Computed values

PET-MAD-S 1.6 (machine-learned potential) predicts that MgPb3Se2Te2 [R3m] has an E_f of -0.73 eV per atom.
MACE-MPA-0 (machine-learned potential) gives ordered AlTa0.5Nb0.5O4 [No. 2] an E_f of -3.00 eV per atom.
HSE06 predicts that the chromium iron rhodium germanide CrFeRhGe [No. 216] (remark: doubtful: the run may have ended in a false, metastable or unconverged electronic or spin state) has an E_f of 0.02 eV per atom.
SevenNet-l3i5 (machine-learned potential) gives La6GePb2 [No. 38] (remark: doubtful) an E_f of -0.58 eV per atom.
optPBE-vdW gives intermetallic Ir5RhCo10 [No. 21] (remark: doubtful: it includes the strain energy of another functional's geometry) an E_f of 0.06 eV per atom.
r²SCAN gives B7PAs2Sb4 [R3m] an E_f of 0.19 eV per atom.
HSE06 predicts that HfTaSe3Te [No. 156] (remark: doubtful: it includes the strain energy of another functional's geometry) has an E_f of -1.06 eV per atom.
LDA gives intermetallic NbMo [No. 65] an E_f of -0.09 eV per atom.
r²SCAN gives ordered Cd0.2Zn0.8Se0.2Te0.8 [No. 8] an E_f of -0.58 eV per atom.
PBEsol gives CoPd7Si2 [I4/mmm] (remark: doubtful) an E_f of -0.41 eV per atom.
LDA gives intermetallic CrIn12 [No. 204] (remark: not the ground state; doubtful: it includes the strain energy of another functional's geometry) an E_f of 0.09 eV per atom.
r²SCAN-L gives WCo2Zn [P4/mmm] an E_f of 0.04 eV per atom.
LDA gives the calcium lanthanum iridium oxide CaLa2IrO6 [No. 148] (remark: doubtful: it includes the strain energy of another functional's geometry) an E_f of -2.92 eV per atom.
SevenNet-0 (machine-learned potential) predicts that intermetallic CaCu2Sn2 [No. 139] has an E_f of -0.28 eV per atom.
r²SCAN predicts that C12H8Br2AgN4 [No. 2] (remark: doubtful: it includes the strain energy of another functional's geometry) has an E_f of 0.01 eV per atom.
TM predicts that intermetallic VNi [No. 123] (remark: doubtful: it includes the strain energy of another functional's geometry) has an E_f of -0.18 eV per atom.